First-principles data

[DFT-r2SCAN] Ni2Hf3Si2O4 (No. 139): calculated band-gap energy = 0.00 eV
[DFT-HSE06] BiRuO3(OH)2 (No. 9): calculated band-gap energy = 1.61 eV
[r²SCAN+rVV10] BiP2O6F (No. 2): calculated band-gap energy = 5.27 eV
[DFT-r2SCAN] In2TeO6 (No. 60), non-spin-polarized: calculated band-gap energy = 1.67 eV
[DD-r²SCANH] AlN (Fm-3m): calculated band-gap energy = 7.10 eV [lab value: AlN (phase not stated): band gap = 6.28 eV (5 K, direct, optical absorption)]
[DFT-HSE06] K3TaSe5 (P21): calculated band-gap energy = 0.00 eV
[HSEsol] Cs5K19Te12 (No. 189): calculated band-gap energy = 2.58 eV
[DFT-r2SCAN] WFeB (No. 62): calculated band-gap energy = 0.00 eV
[G0W0 with spin-orbit coupling] SbI3F6 (No. 5): calculated band-gap energy = 3.46 eV
[r²SCAN+rVV10] Ag2Be2SnS5 (No. 33): calculated band-gap energy = 1.65 eV
[DFT-r2SCAN] WRuIr2 (No. 63): calculated band-gap energy = 0.00 eV
[DFT-r2SCAN] La2Mg3N4 (No. 156): calculated band-gap energy = 1.30 eV